compound	system	theory	remark	result
ZnO (zinc oxide)	substitutional Mn impurity at the Zn site, net spin 3 μB at charge +2 and 4 μB at charge +1	HSE06	from an extrapolated curve; such barriers missed their lab check, and real ones can be far lower	classical electron capture barrier at charge +2 from the configuration coordinate diagram 0.26 eV; Marcus barrier height for electron trapping at the defect with charge +2 0.37 eV; Marcus barrier height for hole trapping at the defect with charge +1 0.19 eV
monoclinic gallium oxide	substitutional Cr impurity at the Ga site, on the Ga site with 6 O neighbours at a mean 2.00 Å, net spin 1 μB at charge +2 and 2 μB at charge +1, in a metastable form at charge +2	r²SCAN	may be a broken-symmetry spin state; the carrier changes its orbital on the way; one charge would lose its carrier to a band; from an extrapolated curve; such barriers missed their lab check, and real ones can be far lower	classical electron capture barrier at charge +2 from the configuration coordinate diagram 1.71 eV